Calculated properties

diamond cubic Si [Fd-3m], Fe on Si's site, charge +1, spin 3/2, about Cs symmetry, nucleus: Si with 3 Si at 2.35 Å and 1 Fe at 2.43 Å, 2.43 Å from the atom with the most spin / HSE06 (remark: not fully relaxed; may be spin-contaminated; not a gapped ground state in this method; sensitive to the k-mesh; rough, as it's sensitive to the k-mesh; the isotropic part lacks core polarization) / isotropic hyperfine constant a(²⁹Si): 43.6 MHz / anisotropic part b of the silicon-29 hyperfine interaction (where A∥ = a + 2b): 10.2 MHz
β-N4Si3 [P6_3/m], nitrogen-site germanium (Ge_{N}), charge 0, spin 1/2, on the N site with 3 Si at a mean 1.73 Å, about C3h symmetry, nucleus: Si with 4 N at 1.71 to 1.74 Å, 4.4 Å from the atom with the most spin, mean of 6 alike / PBEsol on HSE06 geometries (remark: this charge is never the stable one; the isotropic part lacks core polarization) / isotropic hyperfine constant a(²⁹Si): -4.97 MHz / anisotropic part b of the silicon-29 hyperfine interaction (where A∥ = a + 2b): -0.52 MHz
4H-CSi, vacancy-oxygen pair (v_{Si}–O_{i}), 4H polytype, charge +1, spin 1/2, on the hexagonal site of Si, about Cs symmetry, nucleus: Si with 4 C at 1.87 to 1.98 Å, 3.15 Å from the atom with the most spin / r2SCAN on HSE06 geometries (remark: a lower, rearranged state exists; the isotropic part lacks core polarization) / isotropic hyperfine constant a(²⁹Si): 2.88 MHz / anisotropic part b of the silicon-29 hyperfine interaction (where A∥ = a + 2b): -0.44 MHz
sinoite (N2OSi2), vacancy-hydrogen pair (v_{O}–H_{i}), charge -2, spin 1/2, about C1 symmetry, nucleus: Si with 1 H at 1.56 Å, 3 N at 1.89 to 2.03 Å and 1 Si at 2.29 Å, with the most spin / r2SCAN on HSE06 geometries (remark: the isotropic part lacks core polarization) / isotropic hyperfine constant a(²⁹Si): -95.9 MHz / anisotropic part b of the silicon-29 hyperfine interaction (where A∥ = a + 2b): -26.9 MHz
zinc-blende Si0.5Ge0.5, vacancy-vacancy pair (v_{Ge}–v_{Si}), an ordered alloy, charge -2, spin 1, about Cs symmetry, nucleus: Si with 3 Ge at 2.47 to 2.62 Å and 2 Si at 2.77 to 2.79 Å, 4.33 Å from the atom with the most spin / HSE06 (remark: rough, as it's sensitive to the k-mesh; the isotropic part lacks core polarization) / isotropic hyperfine constant a(²⁹Si): -32.2 MHz / anisotropic part b of the silicon-29 hyperfine interaction (where A∥ = a + 2b): -0.37 MHz
low quartz (O2Si), silicon-site lead (Pb_{Si}), charge +1, spin 1/2, about C1 symmetry, nucleus: Si with 4 O at 1.60 to 1.64 Å, 3.79 Å from the atom with the most spin / DD-PBE0 on HSE06 geometries (remark: HSE06, which gave the structure, may spread the hole too far; the isotropic part lacks core polarization) / isotropic hyperfine constant a(²⁹Si): 1.83 MHz / anisotropic part b of the silicon-29 hyperfine interaction (where A∥ = a + 2b): -0.34 MHz